Computed values

monoclinic Ca4Mg4SeSTe6 (Pm) by r2SCAN meta-GGA => E_form -1.5 eV atom⁻¹
monoclinic Sc2TaNbO8 (C2) by SevenNet-0 (machine-learned potential) => E_form -3.1 eV atom⁻¹
trigonal Sn2S2SeTe (P3m1) by LAK (remark: doubtful: it includes the strain energy of another functional's geometry) => E_form -0.3 eV atom⁻¹
tetragonal Cs2Li2OIBr (I4mm) by GGA-PBEsol => E_form -1.4 eV atom⁻¹
trigonal InB3P3As (P3m1) by optB88-vdW (remark: doubtful: it includes the strain energy of another functional's geometry) => E_form 0.0 eV atom⁻¹
monoclinic CdZn3S2Se2 (Pm) by r2SCAN meta-GGA => E_form -0.9 eV atom⁻¹
tetragonal Ir4Ga3Ge (P4/mmm) by PET-OMat-S (machine-learned potential) => E_form -0.3 eV atom⁻¹
tetragonal YScSb (P4/nmm) by GGA-PBEsol => E_form -0.9 eV atom⁻¹
orthorhombic BaAgSnSb (Cmcm) by rMS-RPBEl (remark: doubtful: it includes the strain energy of another functional's geometry) => E_form -0.6 eV atom⁻¹
tetragonal Ag2CuIn (P4/mmm) by HSE06 hybrid DFT (remark: doubtful: it includes the strain energy of another functional's geometry) => E_form 0.0 eV atom⁻¹
rhombohedral GaAlPAs (R3m) by SG4 => E_form -0.4 eV atom⁻¹
tetragonal CdGa2Se4 (cadmium selenogallate) (P-42m) by r2SCAN meta-GGA => E_form -0.7 eV atom⁻¹